Calculated properties

Compound; Space group; Case; Method; Remark; Smallest-magnitude principal value of the ¹¹⁹Sn hyperfine tensor [MHz]; A(¹¹⁹Sn) principal value (middle in magnitude) [MHz]; Principal ¹¹⁹Sn hyperfine coupling constant of largest magnitude [MHz]
rutile SnO2; P42/mnm; In-for-Sn substitution, charge +1, spin 1, about C2v symmetry, nucleus: Sn with 6 O at 2.05 to 2.08 Å, 3.64 Å from the atom with the most spin, mean of 4 alike; HSE06; the isotropic part lacks core polarization; 7.54; 8.93; 9.25